DFT results

Q: What does r²SCAN give for an amorphous GexSi1−xO2 (x = 0.6) gate dielectric on GaN (remark: a learned potential made the glass)?
A: The insulator density is 3.045 g cm⁻³ and the optical permittivity of the dielectric is 2.345.

Task: estimate the r2SCAN+rVV10 with HSE06 band edges result for F-43m ZnSe (110) covered by Fddd Sc2Se3 (001).
Answer: barrier height for holes going from Sc2Se3 to ZnSe 0.23 eV and barrier height for electrons going from ZnSe to Sc2Se3 -0.86 eV

Q: What does r2SCAN+rVV10 give for the I41/amd Mo2N (100)/Pm-3m TlCl (110) interface (remark: this method failed a lab check: work of separation)?
A: The work of separation per unit area is 1.01 J m-2.

Q: What does r²SCAN give for the interface between VPt and β-Ga2O3 (001)?
A: The γ_int is 0.68 J m-2.

Task: estimate the r2SCAN+rVV10 result for the Pnma Ca3AsN (110)/P-3m1 La2O3 (0001) interface.
Answer: work of separation per unit area 0.83 J m-2, minimum interfacial distance 2.27 Å and interface dipole (ID) -0.28 eV

Task: estimate the r2SCAN+rVV10 with HSE06 band edges result for Fm-3m VN(100) on F-43m AlAs(100) (remark: this method failed a lab check: a barrier's change between two metals on one substrate).
Answer: electron injection barrier 1.17 eV and hole injection barrier 0.81 eV

Task: estimate the r²SCAN result for the interface between Au3Cu and InGaAs2 (110).
Answer: γ_int 0.57 J m-2

Q: What does r2SCAN+rVV10 give for the P-62m Pd2Si (11-21)/P-3m1 Ag2F (01-11) interface?
A: The work of separation per unit area is 1.80 J m-2, the minimum interfacial distance is 1.71 Å and the contact potential difference Φ(Pd2Si) − Φ(Ag2F) is 0.33 eV.

Task: estimate the a dielectric-dependent hybrid + spin-orbit coupling result for a BaTiO3/LaxY1−xScO3 (x = 0.5) heterostructure grown on BaTiO3(001) (remark: this method failed a lab check: barrier for electrons).
Answer: barrier height for electrons going from BaTiO3 to La0.5Y0.5ScO3 2.815 eV

Task: estimate the r2SCAN+rVV10 result for the Fm-3m VN (100)/Pm-3m SrTiO3 (100) interface.
Answer: minimum interfacial distance 2.02 Å and interface dipole (ID) -0.29 eV

Q: What does r2SCAN with HSE06 band edges give for the interface between ScIn3 and GaN (0001) (remark: this method failed its lab check)?
A: The electron injection barrier is 0.13 eV and the hole injection barrier is 3.02 eV.

Task: estimate the r2SCAN+rVV10 with HSE06 band edges result for I41/amd LuVO4(100) on P21/m V2O5(001).
Answer: barrier height for holes going from LuVO4 to V2O5 1.57 eV and barrier height for electrons going from V2O5 to LuVO4 3.16 eV

Task: estimate the HSE06 + spin-orbit coupling result for an InxAl1−xN (x = 0.125)/InxGa1−xN (x = 0.0625) heterostructure grown on GaN(10−10).
Answer: barrier height for electrons going from In0.125Al0.875N to In0.0625Ga0.9375N -0.655 eV, theoretical energy gap of In0.125Al0.875N 4.139 eV and theoretical energy gap of In0.0625Ga0.9375N 2.991 eV

Task: estimate the r2SCAN+rVV10 result for a VS2 contact to single-layer GaS.
Answer: ideal work of separation (unrelaxed) 0.253 J m-2, interlayer spacing at the contact 3.355 Å, WF of the contact 5.679 eV and E_vac(with sheet) − E_vac(without sheet) -0.221 eV

Measurements on W on Ga2O3 (β) find a Schottky barrier for electrons of 0.97 eV (single crystal, (-201) face, 298 K, W/Au contact, thermionic emission assumed).
Q: What does r2SCAN with HSE06 band edges give for the interface between W and α-Ga2O3 (11-20) (remark: this method failed its lab check)?
A: The electron injection barrier is 0.41 eV and the hole injection barrier is 4.22 eV.

Task: estimate the r2SCAN+rVV10 with HSE06 band edges result for the R-3m Sb (01-15)/C2/c PrNbO4 (22-1) interface (remark: this method failed a lab check: a barrier's change between two metals on one substrate; 4f levels left out).
Answer: electron injection barrier 1.79 eV and hole injection barrier 3.44 eV

Q: What does r2SCAN+rVV10 give for the P63/mmc Ta4AlC3 (0001)/I4/mcm TlInSe2 (100) interface (remark: this method failed a lab check: work of separation)?
A: The work of separation per unit area is 2.02 J m-2.

Task: estimate the r2SCAN+rVV10 result for the Fm-3m CaTe (100)/F-43m CdS (110) interface.
Answer: work of separation per unit area 0.40 J m-2, minimum interfacial distance 2.78 Å and interface dipole (ID) -0.99 eV

Task: estimate the r2SCAN+rVV10 with HSE06 band edges result for P4/nmm NaMgAs (001) covered by Fm-3m LiH (100).
Answer: barrier height for holes going from LiH to NaMgAs -1.56 eV and barrier height for electrons going from NaMgAs to LiH 0.65 eV

Q: What does HSE06 + spin-orbit coupling give for an AlAs/InxGa1−xP (x = 0.5625) heterostructure grown on GaAs(110)?
A: The barrier height for electrons going from AlAs to In0.5625Ga0.4375P is 0.003 eV, the barrier height for holes going from AlAs to In0.5625Ga0.4375P is -0.121 eV, the theoretical energy gap of AlAs is 1.969 eV and the theoretical energy gap of In0.5625Ga0.4375P is 1.851 eV.

Task: estimate the r²SCAN result for crystalline Mo3TaC4 on an amorphous Al2O3 substrate, with 7 O/nm² at the interface (remark: a learned potential made the glass).
Answer: vacuum work function of the separated metal slab 5.555 eV

Q: What does r2SCAN+rVV10 give for Cmcm ScGe2(010) on R-3m KNdS2(10-14)?
A: The minimum interfacial distance is 2.34 Å and the interface dipole (ID) is 1.74 eV.

Task: estimate the r²SCAN result for the interface between PtBi2 and InAlP2 (110).
Answer: γ_int 0.68 J m-2

Task: estimate the r2SCAN with HSE06 band edges result for the interface between CoAs and ZnO (0001) (remark: this method failed its lab check).
Answer: electron injection barrier -0.24 eV and hole injection barrier 2.74 eV